First-principles data

- (100)-oriented SnHfGe2O8 surface in No. 44, film thickness 9.8 Å: DFT (LDA) calculated E_g^dir 1.156 eV
- SrBa2S3 in No. 164: DFT (LDA) calculated E_g^dir 2.269 eV
- MgCd2Hg2Te5 in Imm2, (100) surface, 9.2 Å film: DFT-r2SCAN calculated E_g^dir 1.447 eV
- (110)-oriented ZnCd2SSe2 surface in No. 36, film thickness 12.4 Å: DFT-HSE06 calculated E_g^dir 1.875 eV
- (100)-oriented CsHO surface in No. 62, film thickness 6.6 Å: HISS+SOC calculated E_g^dir 4.449 eV
- SnZr2Hf2S10 in No. 12: DFT-r2SCAN calculated E_g^dir 1.487 eV
- (100)-oriented ordered Cd0.4Hg0.4Zn0.2S surface in No. 119, film thickness 8.1 Å: DFT-HSE06 calculated E_g^dir 2.086 eV
- (11-20)-oriented Pb3Mg2S3Se2 surface in No. 160, film thickness 8.1 Å: HISS+SOC (remark: doubtful: the cells may differ in a second way, such as a distortion that only some of them made, so their differences needn't come from the stated change) calculated E_g^dir 2.490 eV
- chromium disulfide (CrS2) in No. 160, 2D sheet, 4-layer: rVV10 calculated E_g^dir 0.742 eV
- (010)-oriented ordered Cd0.2Zn0.8Se0.6Te0.4 surface in No. 44, film thickness 6.3 Å: N12-SX calculated E_g^dir 2.125 eV
- InGaBi2 in I-42d, (110) surface, 9.2 Å film: DFT-HSE06 calculated E_g^dir 0.546 eV
- calcium metavanadate (CaV2O6) in No. 15: HSE12 calculated E_g^dir 5.397 eV, directional harmonic mean hole mass ⟨1/m_h*⟩⁻¹ 3.022 mₑ
- (11-20)-oriented BeSrAsH surface in No. 156, film thickness 9.9 Å: DFT-HSE06 calculated E_g^dir 2.409 eV
- (110)-oriented InRbPo surface in No. 63, film thickness 8.9 Å: HSE03 calculated E_g^dir 0.579 eV
- (100)-oriented NaBGeO4 surface in No. 82, film thickness 4.8 Å: HSEsol+SOC calculated E_g^dir 6.013 eV
- titanium monosulfide (TiS) in No. 109, (110) facet, film thickness 11.3 Å: r2SCAN+D3(BJ)-ATM calculated E_g^dir 0.187 eV
- ordered GaP0.2As0.4Sb0.4 in No. 8: DFT-HSE06 calculated E_g^dir 0.888 eV
- Pb3MgS3Se in No. 8: DFT-PBEsol calculated E_g^dir 1.045 eV
- Rb2AgAuH6 in I4/mmm: DFT-r2SCAN calculated E_g^dir 2.327 eV
- InGaSTe in P-3m1: HSE06+D3 calculated E_g^dir 0.576 eV
- (100)-oriented ordered AlP0.4As0.6 surface in No. 5, film thickness 4.4 Å: DFT-HSE06 calculated E_g^dir 0.692 eV
- strontium orthosilicate (Sr2SiO4) in No. 70, (001) facet, film thickness 9.7 Å: HISS calculated E_g^dir 5.758 eV
- SrPdF6 in R-3m, (11-20) surface, 10.9 Å film: DFT-HSE06 calculated E_g^dir 4.105 eV
- ordered HfS1.5Se0.5 in No. 6: MGGAC calculated E_g^dir 1.568 eV